Computed values

Compound & Space group & Functional & Result \\
\hline
Ti5MoC2N4 & P-3m1 & r²SCAN & formation energy -1.46 eV per atom \\
(01-12)-oriented V2Mn3Ga surface & P-3m1 & r²SCAN & surface energy 1.91 J/m² \\
B3O3N & Cm & r²SCAN & calculated band gap 6.03 eV \\
Zr4TaB2 & Pmmn & r²SCAN & formation energy -0.42 eV per atom \\